First-principles data

According to optB86b-vdW, Cr₂Sn (I4/mmm) has a DOS within ~0.2 eV of E_F of 0.861 states/eV per atom and an average band velocity magnitude at E_F of 3.199 10⁵ m/s.
According to PET-OMAD-S (machine-learned potential), Hf₂N₂Te (P6₃/mmc) has a mean atomic volume of 16.0 Å3/atom.
At the r2SCAN+SOC level, TaNi5 (P-62m) (-1.5% uniaxial strain along [0001]) shows a DOS within ~0.2 eV of E_F of 0.730 states/eV per atom, a strain energy per atom of 2.552 meV/atom and a uniaxial stress σ (positive in tension) of -4.792 GPa.
At the SOGGA level, BaCu₂Mg (R-3m) shows a ΔH_f of 0.02 eV per atom.
According to DFT (PBEsol), Ca₂GeSi (Amm2) has a mean atomic volume of 23.5 Å3/atom.
At the PET-MAD-S 1.6+D3(BJ) (machine-learned potential) level, BeHgS₂ (I-42d) shows a ΔH_f of -0.78 eV per atom.
According to DFT (PBEsol), Ca₃S₄Sn (P4/mmm) has a mean atomic volume of 22.8 Å3/atom.
According to HSE06 hybrid DFT, BaZn2Al3 (P6/mmm) has a DOS within ~0.2 eV of E_F of 0.402 states/eV per atom.
According to optB88-vdW, Al₂O₉Sr₃Zr (P-3m1) has a ΔH_f of -3.29 eV per atom.
According to optPBE-vdW, beta-HgS (F-43m) (ε_[001] = +1%, uniaxial) has a strain energy per atom of 0.145 meV/atom and a uniaxial stress σ (positive in tension) of 0.181 GPa.
According to rMS-RPBEl, Al₂CdSe₄ (I-42m) has a ΔH_f of -0.77 eV per atom.
According to r2SCAN meta-GGA, FLaO₃Te (P-1) has a minimum optical phonon frequency ω_min at the Γ point (imaginary modes negative) of 38.18 cm⁻¹, a relative permittivity ε_r (electronic contribution, averaged over directions) of 3.072 and a n_∞ (orientational average) of 1.753.
According to HSE06 hybrid DFT, GeSi₂Sn (Cc) (ε_[001] = -2%, uniaxial) has a minimum optical phonon frequency ω_min at the Γ point (imaginary modes negative) of 78.26 cm⁻¹.
According to rVV10, BrGaI₂ (C2/m) (pressurized to 1.5 GPa) has a mean atomic volume of 35.8 Å3/atom.
At the r2SCAN+rVV10 level, CuNiSb₂Sr₂ (P-6m2) shows a theoretical band gap E_g of 0.00 eV.
At the DFT-LDA level, eta-Mn3N2 (I4/mmm) (-0.8% uniaxial strain along [001]) shows a magnetic moment of 0.00 μ_B/atom.
At the r2SCAN+rVV10 level, CaNbO₃ (I4/mcm) (remark: doubtful: it includes the strain energy of another functional's geometry) shows a ΔH_f of -3.01 eV per atom.
According to HSE06+D3(BJ), AgAuBr₃Cl (Cc) has a mean atomic volume of 26.4 Å3/atom.
According to DFT-LDA, S₄Se₂V₂Zr (P-3m1) (biaxially strained by -2.25% in the (0001) plane) has a DOS within ~0.2 eV of E_F of 0.630 states/eV per atom, a spin polarisation near the Fermi level of 1.18 % and a largest local spin magnetic moment μ_spin of 0.216 μB.
At the DFT (PBEsol) level, BeHg3S2Se2 (Fmm2) (-2% biaxial strain in the (001) plane) (remark: doubtful: the gap is so narrow that the bands may be crossed or inverted) shows a theoretical smallest valence-to-conduction band gap at the same k-point of 0.115 eV.
According to HSE06 hybrid DFT, GaTi₃ (Pmmn) has a DOS within ~0.2 eV of E_F of 0.486 states/eV per atom.
According to r2SCAN meta-GGA, WTiPd4 (P4/mmm) has a bulk resistivity at room temperature of 22.7 μΩ-cm.
According to DFT (PBEsol), RbNaTl2Si2 (P4mm) has a mean atomic volume of 28.9 Å3/atom.
According to PBEsol+SOC, AlInRaTe₄ (I222) (ε_[100] = +2.4%, uniaxial) has a theoretical band gap E_g of 1.00 eV.